- gas-phase DI process e⁻ + Cr(CO)₄(NH₃) → 2e⁻ + Cr(CO)₄⁺ + NH₃: r2SCAN-D4//ωB97X-D3(BJ) (remark: not checked against measurements; a ground state's spin is unsure) thermochemical threshold energy at 0 K 9.12 eV
- gaseous Ti(SiH3)(OMe)3, name: trimethoxo(silyl)titanium: G0W0@ωB97X-D3(BJ)//ωB97X-D3(BJ) (remark: not checked against measurements) binding energy of occupied level 1 (counted from the highest, with levels of like energy grouped) 8.6 eV, binding energy of occupied level 2 (counted from the highest, with levels of like energy grouped) 10.6 eV, binding energy of occupied level 3 (counted from the highest, with levels of like energy grouped) 10.9 eV, binding energy of occupied level 4 (counted from the highest, with levels of like energy grouped) 11.5 eV, binding energy of occupied level 5 (counted from the highest, with levels of like energy grouped) 11.7 eV, binding energy of occupied level 6 (counted from the highest, with levels of like energy grouped) 15.4 eV
- vacuum-separated HfO₂ (111) slab containing 5 cation layers and constructed from the monoclinic structure (space group P21/c), with 3 HCl taken up on each face per 49 Å² cell: r2SCAN+rVV10 (remark: not checked against measurements) effective coordination number in cation layer 1 (counted from the surface, mean of both faces) 6.5, effective coordination number in cation layer 2 (counted from the surface, mean of both faces) 6.7, effective coordination number in cation layer 3 (counted from the surface, mean of both faces) 6.7
- hexagonal N1 Nb1 (P-6m2), antimony impurity atoms dissolved, rich limits set by the pure elements or spontaneous vacancies, ignoring other compounds: DFT (r2SCAN) (remark: this method missed its lab check; this route is in doubt) equilibrium activation energy of diffusion by N vacancies, from its most stable site (Nb-rich) 7.53 eV, equilibrium activation energy of diffusion by N vacancies, from its most stable site (N-rich) 15.50 eV
- decomposition of surface-bound HCOOH to surface-bound HCOO and H on Mo(110) with 1.7 coadsorbed C₆H₆ per nm², 1.75 nm² cell: harmonic transition-state theory on rev-vdW-DF2 (remark: this method missed its lab check on clean surfaces' barriers) log10 of the forward rate constant in s⁻¹ (200 °C) 9.4, log10 of the forward rate constant in s⁻¹ (300 °C) 10.0, log10 of the forward rate constant in s⁻¹ (400 °C) 10.5, log10 of the backward rate constant in s⁻¹ (300 °C, per site at unit coverages) -1.4
- gas-phase dissociative ionization e⁻ + Sc(OH)(OiPr)2 → Sc(OH)(OiPr) + OiPr⁺ (rearranged) + 2 e⁻: B2GP-PLYP-D3(BJ)//ωB97X-D3(BJ) (remark: not checked against measurements) thermochemical threshold energy at 0 K 10.65 eV
- polar orthorhombic (Pca21) ZrO₂ with Pr on 6.25% of the cation sites and compensating vacancies on 1.56% of the O sites, stress-free, one quasi-random Zr30Pr2O63 cell, uniform polarization reversal with the polar and spacer layers swapping roles: r2SCAN+rVV10 (remark: not checked against measurements) switching barrier 35.3 meV per formula unit, energy of the reversed state relative to the start, with the dopants left in place 23.7 meV per formula unit, spontaneous polarization (half the charge switched along c) 46.1 μC/cm²
- Si₀.₅Ge₀.₅(100)-2×1:H (one per dimer atom) + O (6.5 per nm²), recoil ejection of SiH from the surface, kick along the outward normal to the group SiH as a whole, which has 3 Si-O bonds to the surface and whose Si lies 1.21 Å below the highest atom, 1.22 nm² cell at 0 K: DFT (r2SCAN) mean length of its Si-O bonds to the surface (before the kick) 1.63 Å, Si-H bond length within the group (before the kick) 1.47 Å, total Bader charge of the group (before the kick) 2.43 e, mean Bader charge of the O bonded to it (before the kick) -1.57 e
- Fd-3m germanium host with vanadium impurities at 3.12% occupancy of the Ge site (1.4×10²¹ cm⁻³), periodic array of neutral dopants, at the undoped r2SCAN lattice, no spin-orbit coupling, conduction band edge taken at L: HSE06 on r2SCAN geometries (remark: this method missed its lab check) rise of the absorption edge 0.824 eV, optical effective mass of the holes 0.468 m_e, unscreened plasma energy 2.01 eV
- AlP:Si (F-43m, [Si] = 1.5×10²¹ cm⁻³, 6.25% of the P sublattice), periodic array of neutral dopants, at the undoped r2SCAN lattice, no spin-orbit coupling: LAK on r2SCAN geometries (remark: not checked against measurements; its carriers are neither clearly free nor bound; the valence band edge is ill-defined) shift on doping of the lowest level into which the valence band edge splits -0.385 eV, spectral weight of the lowest level into which the valence band edge splits 32 %, shift on doping of the second-lowest level into which the valence band edge splits 0.423 eV, spectral weight of the second-lowest level into which the valence band edge splits 66 %
- amorphous indium zinc oxide with an atomic In:Zn ratio of 1:3, hydroxyl's O at interstitial H (charge +1): HSE06 on r2SCAN geometries (remark: such values missed their lab check; a learned potential made the glass; some sites include a lasting rearrangement of the glass) size of the quadrupole coupling C_Q of ¹⁷O (mean over the 8 sites where it's bonded to 1 In and 2 Zn) 5.06 MHz, size of the quadrupole coupling C_Q of ¹⁷O (mean over the 12 sites where it's bonded to 3 Zn) 4.66 MHz
- 2×1 dimer-reconstructed diamond(100) surface, one H per dimer atom, etch step (*C)2(*CH)CH + Cl(g) → (*C)2(*CH)C• + HCl(g) (Cl• taking H), 1.01 nm² cell: rev-vdW-DF2//r2SCAN+rVV10 (remark: not checked against measurements; without the halogen atom's spin-orbit coupling) reaction energy (from the separated reactants to the separated products) 0.04 eV
- ordered Hf₀.₅Zr₀.₅O₂ (Pc), yttrium–hydrogen complex (Y_Zr–Hᵢ), an ordered alloy, in its lowest form at each charge: DFT (r2SCAN) (remark: not checked against measurements) relaxation volume (charge -2, Fermi level at the valence band top) 9.2 Å³, relaxation volume (charge -2, Fermi level at the conduction band bottom) 5.0 Å³, slope of the formation energy with tensile biaxial strain in the (001) plane (charge -2, Fermi level at the valence band top) -68 meV/%, slope of the formation energy with tensile strain under uniaxial stress along [100] (charge -2, Fermi level at the valence band top) 30 meV/%
- solution-phase reaction HF + Sc(OH)₂(NHScF₂(H₂O))(H₂O) → Sc(OH)₂(NH₂)(H₂O) + ScF₃(H₂O) (H2O solvent), undissociated molecules at 1 mol/L in pure water, no explicit solvent: DLPNO-CCSD(T)/CBS//B3LYP-D4 plus ωB97M-V/SMD solvation (remark: checked against only a few measurements; the continuum hydrates HF too weakly) Gibbs energy of reaction at 25 °C -110.4 kJ/mol
- ferroelectric LiNbO₃ (R3c), substitutional molybdenum on the lithium site, with the pure elements as reservoirs: hybrid DFT (HSE06) (remark: an unsure finite-size correction; a hybrid suits this metal reservoir poorly; not checked against measurements) formation energy with Fermi level in mid gap -0.65 eV
- wurtzite AlN (P63mc), Hf on Al's site next to Si on Al's site, charge +1, spin 1/2, about C1 symmetry, nucleus: Al with 4 N at 1.88 to 1.91 Å, 5.33 Å from the atom with the most spin: PBEsol on HSE06 geometries (remark: sensitive to the k-mesh; rough, as it's sensitive to the k-mesh; the isotropic part lacks core polarization) isotropic ²⁷Al hyperfine coupling a 24.1 MHz, axial ²⁷Al hyperfine coupling b (A∥ = a + 2b) 0.67 MHz
- a layer of atomic N on the stepped Rh(211) surface, 9.9 N atoms/nm²: RPBE on rescaled rev-vdW-DF2 geometries (remark: the same calculation in rev-vdW-DF2 missed its lab check on pure metals; metastable, as a structure with two adatoms bonded lies lower) mean adsorption energy per N atom (N taken from gaseous NH3 minus 3/2 H2, negative if exothermic) 1.24 eV
- hydroxylated In₂O₃ (bixbyite) (111), 3.4 bridging OH/nm^2, reaction O-InMe2* + O3 → O-InMe(CH2-OOOH)* (oxidant's insertion; following O-H* + InMe3 → O-InMe2* + CH4; the grafted In is bonded to one O and one OH of the surface), 1.78 nm² cell: r2SCAN+rVV10 (remark: not checked against measurements) adsorption energy before reaction (negative if bound) -0.86 eV, reaction energy (from the separated reactants to the product) -2.41 eV, reaction energy (from the separated reactants to the product, at the best site found) -2.58 eV
- hexagonal Al1 C1 V2 (P6₃/mmc), zinc interstitial defect: RPBE on r2SCAN geometries (remark: not checked against measurements) solution energy (against bulk Zn) 2.79 eV
- gas-phase ligand-exchange reaction ZnCl₂ + SiH₂I₂ → ZnClI + SiH₂ClI: transition-state theory with Eckart tunneling on ωB97M-V//ωB97X-D3(BJ) (remark: not checked against measurements) log10 of the rate constant in cm³ molecule⁻¹ s⁻¹ (100 °C, high-pressure limit) -19.7, log10 of the rate constant in cm³ molecule⁻¹ s⁻¹ (200 °C, high-pressure limit) -18.4, log10 of the rate constant in cm³ molecule⁻¹ s⁻¹ (300 °C, high-pressure limit) -17.6, log10 of the rate constant in cm³ molecule⁻¹ s⁻¹ (400 °C, high-pressure limit) -17.0
- zincite (ZnO), copper–vacancy complex (Cu_Zn–V_Zn), net spin 4 μB at charge +1 and 3 μB at charge 0: DD-r2SCAN + one-dimensional multiphonon theory with HSE06 coupling (remark: the spin is unsure; a lower electronic state was found; the carrier changes its orbital on the way; from an extrapolated curve; near or past the s-wave limit, so it only shows fast capture; such values missed their lab check badly, and real capture can be far faster) direct multiphonon capture cross-section at 300 K (hole capture at charge 0) 3.2e-14 cm²
- CH3CHOH adsorbed on Ir(111) precovered with 1.9 (EtCp) per nm², 1.61 nm² cell: RPBE//rev-vdW-DF2 (remark: the same calculation in rev-vdW-DF2 missed its lab check on clean surfaces; the clean surface's cell may differ in width) change in adsorption energy from the clean surface (positive if weaker) 0.00 eV
- amorphous gallium zinc oxide with an atomic Ga:Zn ratio of 1:1, Ga atom (bonded to 4 O; 3.56 Å from the defect) at an O vacancy (charge 0; the missing O was bonded to 2 Ga and 1 Zn; nearest metals Ga at 1.4 Å, Zn at 1.9 Å, Ga at 2.0 Å, Ga at 3.3 Å and Ga at 3.4 Å): HSE06 on r2SCAN geometries (remark: such values missed their lab check; a learned potential made the glass; the sign means little, as η is near 1) quadrupole coupling C_Q of ⁷¹Ga -15.2 MHz
- clean Si(111)-2×2 with adatoms, reaction GeH3C4H9(g) → GeH2C4H9* + H* (dissociative adsorption; GeH2C4H9 goes to the Si adatom and H to the Si rest atom) at an adatom and the nearest rest atom (bare Si and bare Si), 1.54 nm² cell: RPBE//r2SCAN+rVV10 (remark: not checked against measurements) adsorption energy before reaction (negative if bound) 0.26 eV, reaction energy (from the separated reactants to the product) -1.36 eV
- gaseous AlMe2(CH2tBu), name: dimethyl(neopentyl)aluminium: G0W0@ωB97X-D3(BJ)//ωB97X-D3(BJ) (remark: not checked against measurements) binding energy of occupied level 2 (counted from the highest, with levels of like energy grouped) 10.0 eV, binding energy of occupied level 3 (counted from the highest, with levels of like energy grouped) 11.4 eV, binding energy of occupied level 4 (counted from the highest, with levels of like energy grouped) 11.9 eV, binding energy of occupied level 5 (counted from the highest, with levels of like energy grouped) 12.8 eV, binding energy of occupied level 6 (counted from the highest, with levels of like energy grouped) 12.9 eV, binding energy of occupied level 7 (counted from the highest, with levels of like energy grouped) 13.6 eV
- Hf₂Si₂O₅N₂ in non-crystalline form, reaction Hf-O + H2 → Hf-H + H-O of one molecule with one Hf-O bond, at one 2.33 Å bond picked as typical, with the attacked Hf bonded to 5 O and 2 N, and the leaving O to 1 Si and 2 Hf at angles of 87° and 108° to the bond: rev-vdW-DF2 on r2SCAN+rVV10 geometries (remark: the same calculation in r2SCAN+rVV10 missed its lab check on reaction energies; a learned potential made the glass; other bonds change too; the search is unsure in glasses with a metal; the attacked bond doesn't fully break) reaction energy (from the free gas and the empty glass, negative if favourable) 1.18 eV
- amorphous indium zinc oxide with an atomic In:Zn ratio of 2:1, H atom (neighbours In at 1.82 Å (which has 4 O), In at 1.89 Å (3 O); nearest O at 2.65 and 2.82 Å) at an O vacancy holding two H (charge 0; as two H on metals; the missing O was bonded to 4 In; nearest metals In at 1.7 Å, In at 2.4 Å, In at 2.4 Å, In at 2.8 Å and Zn at 3.7 Å): LAK on r2SCAN geometries (remark: such values missed their lab check, which had only other elements; a learned potential made the glass; includes a lasting rearrangement of the glass) quadrupole coupling C_Q of ²H 0.062 MHz, field-gradient asymmetry η 0.28
- cubic ordered AlSb₀.₁₂₅As₀.₈₇₅ (F-43m), substitutional manganese on the aluminum site, an ordered alloy, on the 16e site with 3 As + 1 Sb neighbours at a mean 2.49 Å: DD-RSH-CAM (remark: less sure for a partly filled d or f shell; this method missed its lab check) transition level above valence band (0/-1) 0.62 eV, transition level below conduction band (0/-1) 1.17 eV
- gas-phase ligand-exchange reaction IrH₃F₃ + SiH₄ → IrH₄F₂ + SiH₃F: CCSD(T)//ωB97X-D3(BJ) (remark: not checked against measurements; a species has a lower, rearranged form; strong spin-orbit coupling is left out; a species is a high-lying quartet, not what would really form) reaction enthalpy at 298 K -142.1 kJ/mol
- SiC (P63mc), Cr on Si's site at the Si core of the basal 90° Shockley partial, 4H polytype, Burgers vector 1/3⟨1-100⟩, line along ⟨11-20⟩, glide plane (0001), core structure: glide set, with the double-period reconstruction, one defect per 12.3 Å of line: HSE06 on r2SCAN geometries (remark: not checked against measurements) transition level above the bulk valence band (-1/-2, in the bulk) 3.04 eV
- elementary step AlCl₃* + NiCl₂* → AlCl₄* + NiCl* on Al-terminated NiAl(100): rev-vdW-DF2 (remark: this method missed its lab check; close to its periodic image, so may depend on the cell's size) activation barrier from the separately adsorbed reactants 0.77 eV
- Al3Sc (Pm-3m), randomly placed Ta atoms on Sc sites, 5.8 per 100 lattice sites, or 23% of the Sc sites: DFT (PBEsol) density 3.94 g/cm³, volume change from the perfect crystal with as many sites (uncertain by 0.5 points or more) -2.2 %